Computed values

La2PtO4 in Fmmm, on the lattice of La2NiO4 by DFT-PBEsol (remark: doubtful) → density of states within about 0.4 eV of the Fermi level 0.209 states/eV per atom
MnFe7B4 in Cmm2, +1.2% biaxial strain in the (001) plane by DFT-PBEsol → density of states within about 0.4 eV of the Fermi level 0.914 states/eV per atom, spin polarisation near the Fermi level -1.77 %, largest spin moment on one atom 1.779 μB, energy relative to the unstrained cell 3.542 meV/atom, mean in-plane stress, positive in tension 5.635 GPa